| formula | symmetry | system | method | remark | result |
|---|---|---|---|---|---|
| amorphous Si28B24N54C8H10 cell representing SiBCN with 8 at.% H | - | reaction Si-N + H2 → Si-H + H-N of one molecule with one Si-N bond, at one 1.97 Å bond picked for a low transition state, with the attacked Si bonded to 4 N, and the leaving N to 1 B and 3 Si at angles of 82°, 106° and 126° to the bond, at the transition state | r2SCAN+rVV10 | the glass is a bond-switching model | atoms-in-molecules (AIM) charge on the Si undergoing attack 3.01 e; Bader charge q(N) of the leaving atom -2.26 e; Bader charge on the attacking H atom of the molecule -0.12 e; partial charge (Bader) on the transferred H 0.08 e |
| bare amorphous InGaZnO4 | - | surface Ga atom (bonded to 4 O, and to N of the adsorbate; 1.7 Å below the adsorbate-free surface's top heavy atom) beside intact adsorbed ZrCp(NMe2)3, coverage 0.86 per nm² | r2SCAN ΔSCF on r2SCAN+rVV10 geometries | its lab check passed, but had no case like this; one small patch, and a learned potential made the glass; at best metastable, as a reacted form is lower | gallium 2p3/2 core-electron binding energy shift (ΔCEBE) from the same level in the substrate -0.22 eV; initial-state part of BE(Ga 2p3/2) − BE(substrate Ga 2p3/2) -0.24 eV; final-state (screening) contribution to the Ga 2p3/2 binding energy shift from the substrate line 0.02 eV |
| gaseous Ge(GeH3)Cl3⁺ | - | doublet, cation of: trichloro(germyl)germane | ωB97X-D3(BJ) | - | energy of zero-point vibrations 0.751 eV; lowest harmonic frequency 51 cm-1; maximum harmonic vibrational wavenumber 2274 cm-1 |
| periodic (001) heterostructure of rutile-structured TiO2 and ZrO2 | - | alternating 3 and 3 cation planes, zero stress, space group Amm2, ideal rutile axes with a ≤ b | r2SCAN+rVV10 | not checked against measurements; undoped rutile TiO2 comes out much too soft | polar displacement parallel to a averaged over titanium sites 0.076 angstrom; average polar displacement of Ti along b 0.076 angstrom; average c-axis polar displacement of titanium atoms 0.000 angstrom |
| C14 Laves phase KAu2 | P63/mmc | r2SCAN structure | r2SCAN with spin–orbit coupling | - | ballistic conductance per unit area across the (0001) plane 0.303 ×10¹⁵ S/m²; ballistic conductance per unit area across the (10-10) plane 0.326 ×10¹⁵ S/m²; ballistic conductance per unit area across the (11-20) plane 0.342 ×10¹⁵ S/m²; ballistic conductance per unit area across the (10-11) plane 0.369 ×10¹⁵ S/m² |
| gaseous SnCl3(NC4H8) | - | name: trichloro(pyrrolidino)tin | r2SCAN-D4//ωB97X-D3(BJ) | not checked against measurements; the ion is at best metastable | IE_ad 7.75 eV |
| the gas-phase dissociative ionization e⁻ + WO2Br2 → WOBr2 + O⁺ + 2 e⁻ | - | - | CCSD(T)//ωB97X-D3(BJ) | not checked against measurements; a large triples correction; a ground state's spin is unsure | Eth (thermochemical, 0 K) 20.57 eV |
| the gas-phase dissociative ionization e⁻ + La(vinyl)Cl2 → La(vinyl)Cl + Cl⁺ + 2 e⁻ | - | - | CCSD(T)//ωB97X-D3(BJ) | not checked against measurements | Eth (thermochemical, 0 K) 18.20 eV |
| Si-terminated bare CoSi2(111) surface (outermost trilayer Si-Co-Si) | - | surface Si atom (bonded to 3 Co, and to N of the adsorbate; 0.2 Å above the adsorbate-free surface's top heavy atom) beside intact adsorbed SiMe3(NMe2), adsorbate coverage of 0.91 per nm² | r2SCAN+rVV10 | - | length of the shortest silicon–cobalt bond 2.29 angstrom; largest bond length d(Si–Co) 2.34 angstrom; substrate–adsorbate bond distance d(Si–N) 2.07 angstrom |
| free-standing HfO2 slab (parent phase: monoclinic P21/c, orientation: (-111), cation layers: 6) | - | 2 substitutional La (surface-layer Hf site) and 1 V_O per 44 Å² supercell, clean slab | r2SCAN on r2SCAN+rVV10 geometries | the same calculation in r2SCAN+rVV10 missed its lab check | relative energy of La at this site vs. the film center (negative if more stable here) -1.640 eV per La |
| tetragonal (P42/nmc) HfO2 with Sn on 6.25% of the cation sites | - | stress-free, one quasi-random Hf30Sn2O64 cell | r2SCAN+rVV10 | - | cell volume per cation 33.26 Å3 |
| dissociative ionization of gas-phase IrCl2Br by electron impact to give IrCl2⁺ + Br + 2e⁻ | - | - | CCSD(T)//ωB97X-D3(BJ) | not checked against measurements | Eth (thermochemical, 0 K) 11.94 eV |